{"compound": "Ga on As's site near the interface of HfO2 on GaAs(110)", "system": "7.3 Å into the GaAs from interface 1, the upper (110) face of GaAs against HfO2, at a site bonded to 4 Ga", "method": "HSE06", "remark": "one site in one model; this method missed its lab check", "transition level above valence band of GaAs (+1/0) [eV]": 0.00, "transition level below conduction band of GaAs (+1/0) [eV]": 1.25, "transition level above valence band of amorphous HfO2 (+1/0) [eV]": 3.39, "transition level below conduction band of amorphous HfO2 (+1/0) [eV]": 2.16, "transition level above valence band of GaAs (0/-1) [eV]": 0.37, "transition level below conduction band of GaAs (0/-1) [eV]": 0.88}
{"compound": "vacant Ga site near the interface of Al2O3 on a GaAs(001) substrate with Ga termination", "system": "GaAs side of interface 1 (upper cation-terminated (001) face, against Al2O3), 0.1 Å deep, coordinated by 2 As + 3 O", "method": "HISS", "remark": "one site in one model; a metastable level in HSE06; includes a wider rearrangement of the stack; not converged with the cell's size; the same calculation in HSE06 missed its lab check", "transition level above valence band of GaAs (0/-1) [eV]": 0.29, "transition level above valence band of GaAs (-1/-2) [eV]": 0.92, "transition level above valence band of GaAs (-2/-3) [eV]": 0.71}